With r²SCAN, we obtain for Si2CGe(010) [C2/m, monoclinic] (8.8 Å film) a computed band gap of 0.00 eV.
With GGA-PBEsol, we obtain for LaScNiS3(010) [P2_1/m, monoclinic] (3.7 Å film) a computed band gap of 0.86 eV.
Calculations on Rh2NiAl4(0001) [R-3m, rhombohedral] (20.0 Å film) with r²SCAN yield a computed band gap of 0.00 eV.
With PBEsol+SOC, we obtain for LaIr2 [Fd-3m, cubic] a computed band gap of 0.00 eV. Experiment gives it a band gap of 0 eV (a metal, no gap).
With HISS, we obtain for a slab cut parallel to the (101) plane of SrRuGa (about 8 Å thick (on the ordered crystal's own axes), with Ge for the outermost Ga) a computed band gap of 0.00 eV.
With N12, we obtain for VIr2TeSe5 [Cm, monoclinic] a computed band gap of 0.00 eV.
Calculations on B19 TiPt(110) [Pmma, orthorhombic] (8.2 Å film) with GGA-PBEsol yield a computed band gap of 0.00 eV.
With AM05, we obtain for Cu3Zn [P63/mmc] a computed band gap of 0.00 eV.